Computed values

trigonal Na₂Li₇Mg₃Au₆In₃Sn₃ (P3m1, #156) by r2SCAN+rVV10 → cell volume per atom 18 Å^3/atom
monoclinic Sc₇Hf₁₂TiMo₄N₂₄ (C2, #5) by DFT (r2SCAN) → cell volume per atom 11 Å^3/atom